DFT results

Within HSE06 at r2SCAN's lattice, the silicon–zirconium complex (Si(Hf)–Zr(Hf)) in ferroelectric orthorhombic hafnium(IV) oxide (C1-symmetric defect with net charge -1) is found to have a mean Si–O distance (defect Si to 3 O neighbours) of 1.687 Å.

Within HSE06 at r2SCAN's lattice, the silicon–zinc complex (Si(Al)–Zn(Al)) in α-aluminum(III) oxide in #167 (C1-symmetric defect with net charge +1) is found to have a mean Si–O distance (defect Si to 3 O neighbours) of 1.754 Å.